Computed values

Calculations on Zr2IrRu3 in R-3m, #166 with PET-OMat-S (machine-learned potential) yield a polycrystalline shear modulus in the Voigt-Reuss-Hill approximation of 75.22 GPa, an E_Hill of 202.8 GPa, a C11 of 329.6 GPa, a C12 of 184.3 GPa, a C13 of 158.8 GPa and a C33 of 343.8 GPa.
With SevenNet-l3i5 (machine-learned potential), we obtain for Ni3RhPt4 in I4/mmm, #139 a polycrystalline shear modulus in the Voigt-Reuss-Hill approximation of 81.16 GPa, an E_Hill of 218.2 GPa, a C11 of 373.3 GPa, a C12 of 144.1 GPa, a C13 of 198.0 GPa and a C33 of 281.3 GPa.
With MACE-MPA-0 (machine-learned potential), we obtain for CaSbAsO6 in P-31m, #162 a polycrystalline shear modulus in the Voigt-Reuss-Hill approximation of 55.95 GPa, an E_Hill of 143.2 GPa, a C11 of 252.8 GPa, a C12 of 110.1 GPa, a C13 of 49.94 GPa and a C33 of 128.3 GPa.
With SevenNet-0 (machine-learned potential), we obtain for Fe6GaIn in P4/mmm (on the lattice of Fe6GaAl) a polycrystalline shear modulus in the Voigt-Reuss-Hill approximation of 58.27 GPa, an E_Hill of 158.0 GPa, a C11 of 214.8 GPa, a C12 of 162.0 GPa, a C13 of 166.1 GPa and a C33 of 227.9 GPa.
With PET-OMAD-S (machine-learned potential), we obtain for BeAg2SiS4 in P1 a polycrystalline shear modulus in the Voigt-Reuss-Hill approximation of 22.88 GPa, an E_Hill of 62.01 GPa, an ω_max(Γ) of the simulation cell of 641.6 1/cm, a total energy with respect to the I-4-ordered phase of 36.25 meV per atom, a Voigt-Reuss-Hill Poisson ratio ν_VRH of 0.355 and a longitudinal wave speed cL in a polycrystal of 4.900 km/s.
Calculations on Ni12AlSi3 in P4/mmm, #123 with MACE-MPA-0 (machine-learned potential) yield a polycrystalline shear modulus in the Voigt-Reuss-Hill approximation of 90.93 GPa, an E_Hill of 235.9 GPa, a C11 of 262.3 GPa, a C12 of 158.8 GPa, a C13 of 157.6 GPa and a C33 of 271.0 GPa.
Calculations on Zn2AgS4 in Fd-3m with SevenNet-0 (machine-learned potential) yield a polycrystalline shear modulus in the Voigt-Reuss-Hill approximation of 5.24 GPa, an E_Hill of 15.31 GPa, a C11 of 69.75 GPa, a C12 of 60.43 GPa, a C44 of 5.68 GPa and a Voigt-Reuss-Hill Poisson ratio ν_VRH of 0.460.
With PET-OMAD-S (machine-learned potential), we obtain for TiZn7 in Fm-3m, #225 a polycrystalline shear modulus in the Voigt-Reuss-Hill approximation of 33.18 GPa, an E_Hill of 88.54 GPa, a C11 of 114.9 GPa, a C12 of 76.04 GPa, a C44 of 47.49 GPa and a Voigt-Reuss-Hill Poisson ratio ν_VRH of 0.334.